DFT results

compound & symmetry & system & theory & strong optical absorption onset E_onset at 10 μm⁻¹ [eV] & R at 589 nm [%] & refractive index at 589 nm & imaginary part of the refractive index at 589 nm & refractive index at 193 nm & imaginary part of the refractive index at 193 nm & experiment \\
\hline
ruthenium(VIII) oxide (RuO4) & C2/c, #15 & +1.5% uniaxial strain along [100] & HSE06+D3(BJ) & 3.685 & 18.04 & 2.477 & 0.000 & 2.824 & 1.340 & - \\
GeTiO3 & Pm-3m & - & hybrid DFT (HSE06) & 4.160 & 21.66 & 2.741 & 0.000 & 2.525 & 2.310 & - \\
ZnTa2O6 & P42/mnm & - & TPSS & 3.602 & 18.47 & 2.508 & 0.000 & 1.557 & 1.356 & - \\
Pb2CuLiCl6 & R3, #146 & - & DFT (PBEsol) & 3.014 & 16.73 & 2.384 & 0.000 & 1.763 & 1.373 & - \\
lead(II) telluride (PbTe) & P6_3/mmc, #194 & - & hybrid DFT (HSE06) & 1.932 & 52.30 & 6.013 & 1.115 & 0.820 & 2.193 & PbTe (Fm-3m): refractive index 5.48 (at 18520 nm) \\
HfSi3C4 & Amm2 & Pm order & DFT (PBEsol) & 2.550 & 32.92 & 3.681 & 0.198 & 2.441 & 2.318 & - \\
Mg2As2O7 & P-1 & - & DFT (r2SCAN) & 5.354 & 7.796 & 1.775 & 0.000 & 1.971 & 0.366 & - \\
TlI-type tin(II) sulfide & - & +1.6% uniaxial strain along [010], other dimensions held & DFT (LDA) & 1.310 & 55.45 & 5.320 & 2.797 & 1.042 & 2.023 & unstrained SnS (orthorhombic): refractive index 3.6 (single crystal, infrared, extrapolated to zero wavelength, excluding lattice and free-carrier parts, infrared reflection) \\
Sr2YRuO6 & C2/m & - & TM & 1.947 & 25.65 & 2.905 & 0.617 & 2.366 & 0.862 & - \\
MgTe & Fm-3m & -0.5% uniaxial strain along [001] & mBEEF & 2.991 & 25.92 & 3.075 & 0.000 & 1.745 & 2.782 & - \\
MgC2 & P42/mnm & -0.8% biaxial strain in the (001) plane & DFT (LDA) & 4.532 & 16.18 & 2.346 & 0.000 & 1.724 & 2.156 & - \\
B8N2AsP3Sb2 & C2, #5 & - & DFT (r2SCAN) & 2.963 & 30.91 & 3.504 & 0.005 & 2.620 & 2.856 & - \\